DFT results

1. CoNiPd (space group Imm2): HSE06 net spin moment 1.11 μ_B/atom
2. ordered VI₁.₂₅Br₀.₇₅ (space group Cm, no. 8): r2SCAN+D3(BJ) (remark: not the ground state) net spin moment 1.00 μ_B/atom
3. L12 Co₃Ti (space group Pm3̄m, no. 221), (001) in-plane biaxial strain of -1.5%: rSCAN (remark: doubtful) net spin moment 0.69 μ_B/atom
4. CrIr₂ intermetallic (space group C2/m, no. 12): PBEsol net spin moment 0.00 μ_B/atom
5. VNi (space group Pm-3m): r2SCAN net spin moment 1.22 μ_B/atom
6. CrIr₃ intermetallic (space group Pm3̄m, no. 221), +3% axial strain in the [111] direction: r2SCAN+SOC net spin moment 0.36 μ_B/atom
7. CrBr₂Cl (space group P1, no. 1): optB88-vdW+U net spin moment 0.75 μ_B/atom
8. gadolinium bismuth oxide Gd₂BiO₂ (space group I4/mmm, no. 139), (001) in-plane biaxial strain of -1%: HSE06 net spin moment 2.80 μ_B/atom
9. barium nickel oxide Ba₃NiO₄ (space group R3̄c, no. 167), -1.2% axial strain in the [112̄0] direction: HSEsol net spin moment 0.25 μ_B/atom
10. CoAuAg₂ intermetallic (space group R3m, no. 160), same cell size and shape as PtAuAg₂: SOGGA net spin moment 0.44 μ_B/atom
11. Mn₃Mg₃Se₄Te₂ (space group P3m1, no. 156), +3% (0001) biaxial strain, out-of-plane dimension fixed: HSE06 (remark: not the ground state) net spin moment 1.25 μ_B/atom
12. L10 MnPt, (110) in-plane biaxial strain of +0.75%: WC net spin moment 0.00 μ_B/atom
13. chromium ruthenium silicide CrRu₂Si (space group R3̄m, no. 166): HSE06 net spin moment 0.00 μ_B/atom
14. strontium manganese phosphide SrMn₂P₂ (space group P3̄m1, no. 164): PBEsol+SOC net spin moment 0.70 μ_B/atom
15. cobalt nitride Co₄N (space group Pm3̄m, no. 221): HSE06 net spin moment 1.42 μ_B/atom
16. WMnMoAl intermetallic (space group F4̄3m, no. 216), same cell size and shape as WMnFeAl: LDA net spin moment 0.00 μ_B/atom
17. MoCaAsO₆ (space group P312, no. 149): HSE06 net spin moment 0.11 μ_B/atom
18. CrPd₄Au intermetallic (space group Pmmm, no. 47): HISS net spin moment 0.68 μ_B/atom
19. pyrochlore V₂Lu₂O₇ (space group Fd3̄m, no. 227), at 6 GPa: HSE06 net spin moment 0.18 μ_B/atom; vs experiment: V2Lu2O7 (pyrochlore, Fd-3m) at ambient pressure: saturation moment per atom 0.169 μB (4.2 K)
20. manganese zinc carbide Mn₃ZnC (space group Pm3̄m, no. 221): vdW-DF-C09 net spin moment 1.44 μ_B/atom; vs experiment: saturation moment per atom 0.6 μB (perovskite)
21. Ti₂PdAl₃ intermetallic (space group R3̄m, no. 166), same cell size and shape as Zr₂PdAl₃: r2SCAN+D3(BJ) net spin moment 0.41 μ_B/atom
22. ScNb₂Mn₃ intermetallic (space group P4/mmm, no. 123), at 8 GPa: SCAN (remark: doubtful: the cells may be in different spin or electronic states, so their differences needn't come from the stated change) net spin moment 0.20 μ_B/atom
23. ZrFe₂Ga intermetallic (space group Fm3̄m, no. 225), same cell size and shape as TiFe₂Ga: HSE06 (remark: doubtful: a control may not isolate what it is meant to, or may not be quite as described) net spin moment 0.23 μ_B/atom
24. Pd₆FeCoAg₄ intermetallic (space group I4/mmm, no. 139): HSE06 (remark: not the ground state) net spin moment 0.59 μ_B/atom